According to HSE06 ΔSCF on r2SCAN+rVV10 geometries, an N atom (in C9H17HfN2; bonded to 2 C and Hf, and to Hf of the surface; one of 2 alike) of the adsorbed product of the step HfCp(NMe2)3 → Hf(C5H5)(NMe2)2* + NMe2* on bare monoclinic HfO2(-111) (coverage 0.76 per nm²) (remark: not checked against measurements; the product may have lower forms) has a core-level N 1s binding-energy shift (relative to N bonded to 2 C and Hf in gaseous HfCp(NMe2)3) of 0.41 eV.
According to HSE06 ΔSCF on r2SCAN+rVV10 geometries, an N atom (in C4H14HfN3; bonded to 2 H and Hf; accepting an H bond from N) of the adsorbed product of the step N-Hf(NMe2)3* + NH3 → N-Hf(NH2)(NMe2)2* + HNMe2 (earlier: Hf(NMe2)4 binds at N-H and loses NMe2 as HNMe2) on β-Si3N4(0001) with 6.0 NH2 and 6.0 NH per nm² (coverage 0.67 per nm²) (remark: not checked against measurements; the product may have lower forms) has a core-level N 1s binding-energy shift (relative to N bonded to 3 H in gaseous NH3) of -4.34 eV.
At the r2SCAN ΔSCF on r2SCAN+rVV10 geometries level, an N atom (bonded to H, N and C, and to Cu of the surface) of intact adsorbed MeNHNH2 on bare Cu(111) (coverage 1.14 per nm²) (remark: not checked against measurements) shows a core-level N 1s binding-energy shift (relative to N bonded to H, N and C in gaseous MeNHNH2, after adding the adsorbate-free surface's work function) of 0.07 eV, an initial-state part of the N 1s shift (relative to N bonded to H, N and C in gaseous MeNHNH2, after adding the adsorbate-free surface's work function) of 3.17 eV and a final-state (screening) part of the N 1s shift (relative to N bonded to H, N and C in gaseous MeNHNH2, after adding the adsorbate-free surface's work function) of -3.10 eV.
According to PBEsol ΔSCF on r2SCAN+rVV10 geometries, an N atom (in C4H13N2Si; bonded to 2 C and Si; accepting an H bond from O) of the adsorbed product of the step O-H* + SiH(NMe2)3 → O-SiH(NMe2)2* + HNMe2 on amorphous SiO2 surface with OH at an areal density of 4.1 nm⁻² (coverage 0.69 per nm²) (remark: not checked against measurements; one small patch, and a learned potential made the glass; the surface is metastable, as it has a lower form; the product may have lower forms) has a core-level N 1s binding-energy shift (relative to N bonded to 2 C and Si in gaseous SiH(NMe2)3) of 0.82 eV.